First-principles data

Q: What does rSCAN give for tetragonal Ge3 Pt1 Sr1 [I4mm, tetragonal] ((001)-plane biaxial strain: -3%)?
A: The density of states within about 0.2 eV of the Fermi level is 0.279 states/eV per atom.

Q: What does DFT-LDA give for Pd3Al [Pm-3m]?
A: The density of states within about 0.2 eV of the Fermi level is 0.825 states/eV per atom and the mean Fermi velocity is 3.455 10⁵ m/s.

Task: estimate the r2SCAN-L result for hexagonal Pt1 Rh5 [P-62m, hexagonal] (in the Pd₅Pt lattice).
Answer: density of states within about 0.2 eV of the Fermi level 2.101 states/eV per atom

Task: estimate the LAK result for rhombohedral Ba1 Br6 Ni1 [R-3m, rhombohedral].
Answer: density of states within about 0.2 eV of the Fermi level 0.216 states/eV per atom

Task: estimate the GGA-PBEsol result for orthorhombic Co1 P2 Rh4 Sr1 [Immm, orthorhombic].
Answer: density of states within about 0.2 eV of the Fermi level 0.589 states/eV per atom

Q: What does r²SCAN give for hexagonal B2 Co3 Sm1 [P6/mmm, hexagonal]?
A: The density of states within about 0.2 eV of the Fermi level is 0.716 states/eV per atom, the spin polarisation near the Fermi level is 69.64 % and the largest spin moment on one atom is 5.177 μB.

Task: estimate the GGA-PBEsol result for orthorhombic La1 Ni1 Sn2 [Cmcm, orthorhombic] (+1.6% biaxial strain parallel to (001), zero out-of-plane strain).
Answer: density of states within about 0.2 eV of the Fermi level 0.485 states/eV per atom, energy relative to the unstrained cell 6.590 meV/atom and mean in-plane stress, positive in tension 2.828 GPa

Task: estimate the AM05 result for cubic C1 Fe3 Li1 [Pm-3m, cubic].
Answer: density of states within about 0.2 eV of the Fermi level 0.758 states/eV per atom, spin polarisation near the Fermi level -81.65 % and largest spin moment on one atom 1.627 μB

Q: What does rMS-RPBEl give for trigonal Mn2 Se6 Ti1 [P-3m1, trigonal] (P = 3 GPa)?
A: The density of states within about 0.2 eV of the Fermi level is 0.331 states/eV per atom, the spin polarisation near the Fermi level is 32.28 % and the largest spin moment on one atom is 3.168 μB.

Q: What does rev-vdW-DF2 give for tetragonal Bi1 Cu1 Sn1 [I4mm, tetragonal]?
A: The density of states within about 0.2 eV of the Fermi level is 0.447 states/eV per atom.

Task: estimate the r2SCAN+D3(BJ) result for monoclinic In4 S1 Se1 Te4 [Cm, monoclinic].
Answer: density of states within about 0.2 eV of the Fermi level 0.134 states/eV per atom

Task: estimate the DFT-LDA result for rhombohedral In2 S2 Te1 [R3m, rhombohedral].
Answer: density of states within about 0.2 eV of the Fermi level 0.255 states/eV per atom